formula; space group; system; functional; remark; result
Sr6Sb3O2; I4/mmm; -; HISS; -; mean density of states in a window of roughly ±0.4 eV centred on E_F 0.510 states/eV per atom
WS2O; #191; -; r2SCAN; -; mean density of states in a window of roughly ±0.4 eV centred on E_F 0.346 states/eV per atom
Sn3TaSSe7; #6; -; rVV10; -; mean density of states in a window of roughly ±0.4 eV centred on E_F 0.256 states/eV per atom
Rh3Mn2Ge; #164; -; r2SCAN; -; "mean density of states in a window of roughly ±0.4 eV centred on E_F 0.306 states/eV per atom; spin polarization P close to the Fermi level 61.90 %; highest spin moment of any atom 3.856 μB"
Ti3NTe; #63; -; r2SCAN; -; mean density of states in a window of roughly ±0.4 eV centred on E_F 0.681 states/eV per atom
InPd6Zr; #123; -; r2SCAN-L; doubtful: the average over energy may be far from the value at the Fermi level itself, and can even change the other way; mean density of states in a window of roughly ±0.4 eV centred on E_F 0.391 states/eV per atom
Al3Pd; #62; -; r2SCAN; -; mean density of states in a window of roughly ±0.4 eV centred on E_F 0.238 states/eV per atom
Fe5Si3; #140; gallium incorporated on the silicon sublattice (next to 8 Fe and 2 Si), 1 in 12; r2SCAN; -; "mean density of states in a window of roughly ±0.4 eV centred on E_F 0.553 states/eV per atom; spin polarization P close to the Fermi level -57.25 %; total magnetization of the cell 39.69 μB; highest spin moment of any atom 2.256 μB"